Within DFT (r2SCAN), Cs3GdSb2O6 (P-3m1) (at 300 K) is found to have a median speed of the phonons responsible for heat conduction along the easiest heat-flow direction of 1.7 km/s and a median lifetime of phonons carrying heat along the best-conducting direction of 18 ps. Ti2O(PO4)2 (C2/m) was studied in DFT (r2SCAN), where its rms displacement of Ti along the a axis at 298 K equals 0.065 Å, its rms vibrational amplitude of Ti in the b direction at 298 K equals 0.062 Å, its 298 K rms displacement ⟨u_c²⟩^(1/2) of titanium atoms equals 0.068 Å, its rms displacement of P along the a axis at 298 K equals 0.063 Å, its rms vibrational amplitude of P in the b direction at 298 K equals 0.058 Å and its 298 K rms displacement ⟨u_c²⟩^(1/2) of phosphorus atoms equals 0.062 Å. B2C2Er (P4/mbm, no. 127) was studied in hybrid DFT (HSE06), where its intrinsic carrier concentration at 300 K equals 3.6e+21 cm^-3, its intrinsic carrier concentration at 600 K equals 3.7e+21 cm^-3 and its intrinsic carrier concentration at 900 K equals 3.7e+21 cm^-3. Electrons in BiMgVO5 (P21/c) was studied in HSE06 + SOC, where its thermopower S with 1e+18 carriers/cm³ at 600 K equals -767 uV/K, its thermopower S with 1e+19 carriers/cm³ at 600 K equals -569 uV/K, its thermopower S with 1e+20 carriers/cm³ at 600 K equals -370 uV/K and its thermopower S with 1e+21 carriers/cm³ at 600 K equals -169 uV/K. N-type conduction in L12 Pt3Ti (Pm-3m, no. 221) was studied in r²SCAN + SOC (remark: The undoped crystal's own electrons and holes change the coefficient by 10 μV/K or more up to 10²¹ per cm³ at 300 K, up to 10²¹ at 600 K and up to 10²¹ at 900 K, and the second set's often at heavier doping and lower temperature too. Those values hang on the overlap, and on giving electrons and holes the same relaxation time. HSE06 gives these bands no gap), where its thermopower S with 1e+18 carriers/cm³ at 600 K equals -22 uV/K, its thermopower S with 1e+19 carriers/cm³ at 600 K equals -22 uV/K, its thermopower S with 1e+20 carriers/cm³ at 600 K equals -23 uV/K and its thermopower S with 1e+21 carriers/cm³ at 600 K equals -32 uV/K. F6SrW (P-1, no. 2) was studied in r²SCAN+U, where its magnetic moment equals 0.00 μB/atom. Holes in CuAu-ordered InAlAs2 (P-4m2) was studied in r²SCAN + SOC, where its thermopower S with 1e+18 carriers/cm³ at 600 K equals 553 uV/K, its thermopower S with 1e+19 carriers/cm³ at 600 K equals 361 uV/K, its thermopower S with 1e+20 carriers/cm³ at 600 K equals 197 uV/K and its thermopower S with 1e+21 carriers/cm³ at 600 K equals 83 uV/K. Within DFT (r2SCAN), erbium oxysulphide (P-3m1, no. 164) (300 K) is found to have an a-axis κph within one 100 nm crystallite of 11 W/(m·K), a lattice thermal conductivity along the b axis within a single 100 nm grain of 11 W/(m·K) and a c-axis lattice thermal conductivity of a single 100 nm grain of 5.0 W/(m·K).